DFT results

## In3AlN2P2 [Amm2], neutral N vacancy (next to 4 In), 32-atom cell, from the pure elements
DFT-PBEsol results
defect formation energy: 0.62 eV

## CrI$_{3}$ (chromium triiodide) [R$\bar{3}$, #148], 2D form, 2 layers
DFT (LDA) results
magnetization M: 0.75 Bohr magnetons per atom

## CuZr$_{4}$C$_{2}$N [R$\bar{3}$m, #166], (11$\bar{2}$0) facet, 4.9 Å film
HISS results
E$_{vac}$ − E$_{F}$: 2.99 eV

## ordered Ta$_{0.5}$Nb$_{0.5}$N [P$\bar{6}$2m, #189], neutral nitrogen vacancy defect, 36-atom cell, from the pure elements
DFT-r2SCAN results
defect formation energy: 5.05 eV